Calculated properties

[RPBE at r2SCAN's lattice] diamond cubic elemental silicon, complex of a F interstitial and C at a substitutional site, charge -1, Cs but nearly C2v symmetry: mean C–Si distance over 2 neighbors of the defect C atom in a 64-site cell with one k-point = 1.983 Å, d_min(F–Si) at the defect (64-atom host supercell, 1 k-point) = 1.885 Å